alpha-O, at p = 3 GPa
functional: r2SCAN+D3(BJ)+SOC
maximum local spin moment: 0.830 μB
maximum magnitude of the site-projected orbital moment: 0.001 μB

CuBrCl (P2_1/m), using the AgBrCl cell parameters
functional: r2SCAN+D3(BJ)
maximum local spin moment: 0.515 μB